Computed values

Ru substituting for Mo at the (114)[1-10] symmetric tilt grain boundary in C11b MoSi2, substituting for Mo 0.5 Å from the boundary plane, one solute atom per 0.81 nm²
functional: r²SCAN
remark: not checked against measurements
segregation energy relative to a substitutional site in bulk MoSi$_2$ (negative = favorable segregation): -0.44 eV